{"compound": "ZnSe", "system": "(110) surface", "method": "the study of adsorption in HSE06+D4 (starting from r²SCAN's structures)", "adsorption energy E_ads of CO calculated using HSE06 with the D4 dispersion correction [eV]": -0.38}
{"compound": "tetragonal LaNaS2", "space_group": "#141", "system": "(100) surface", "method": "the study of adsorption in HSE06+D4 (starting from r²SCAN+rVV10's structures)", "adsorption energy E_ads of CO calculated using HSE06 with the D4 dispersion correction [eV]": -0.38}
{"compound": "orthorhombic PtZr3C", "space_group": "#63", "system": "(011) surface", "method": "the study of adsorption in HSE06+D4 (starting from r²SCAN's structures)", "adsorption energy E_ads of CO calculated using HSE06 with the D4 dispersion correction [eV]": -3.12}
{"compound": "monoclinic HgGeS", "space_group": "#11", "system": "(102) surface", "method": "the study of adsorption in HSE06+D4 (starting from r²SCAN's structures)", "adsorption energy E_ads of CO calculated using HSE06 with the D4 dispersion correction [eV]": -0.18}
{"compound": "La3BeAlS7", "space_group": "P63", "system": "(10-10) surface", "method": "the study of adsorption in HSE06+D4 (starting from r²SCAN's structures)", "adsorption energy E_ads of CO calculated using HSE06 with the D4 dispersion correction [eV]": -0.63}
{"compound": "orthorhombic GaGd3O6", "space_group": "#36", "system": "(110) surface", "method": "the study of adsorption in HSE06+D4 (starting from r²SCAN+U's structures)", "adsorption energy E_ads of CO calculated using HSE06 with the D4 dispersion correction [eV]": -0.44}
{"compound": "trigonal AlMoGe", "space_group": "#153", "system": "(2-1-11) surface", "method": "the study of adsorption in HSE06+D4 (starting from r²SCAN's structures)", "adsorption energy E_ads of CO calculated using HSE06 with the D4 dispersion correction [eV]": -2.33}
{"compound": "tetragonal HfGeO4", "space_group": "#88", "system": "(001) surface", "method": "the study of adsorption in HSE06+D4 (starting from r²SCAN's structures)", "adsorption energy E_ads of CO calculated using HSE06 with the D4 dispersion correction [eV]": -0.39}
{"compound": "orthorhombic GaAgP2Se6", "space_group": "#61", "system": "(001) surface", "method": "the study of adsorption in HSE06+D4 (starting from r²SCAN+rVV10's structures)", "adsorption energy E_ads of CO calculated using HSE06 with the D4 dispersion correction [eV]": -0.22}
{"compound": "monoclinic CdAg2SiTe3Se", "space_group": "#8", "system": "(010) surface", "method": "the study of adsorption in HSE06+D4 (starting from r²SCAN+rVV10's structures)", "adsorption energy E_ads of CO calculated using HSE06 with the D4 dispersion correction [eV]": -0.42}
{"compound": "trigonal InSiS3", "space_group": "#162", "system": "(0001) surface", "method": "the study of adsorption in HSE06+D4 (starting from r²SCAN+rVV10's structures)", "adsorption energy E_ads of CO calculated using HSE06 with the D4 dispersion correction [eV]": -0.11}
{"compound": "MgZn3O4", "space_group": "Pmn21", "system": "(010) surface, slab: large", "method": "the study of adsorption in HSE06+D4 (starting from r²SCAN's structures)", "adsorption energy E_ads of CO calculated using HSE06 with the D4 dispersion correction [eV]": -0.49}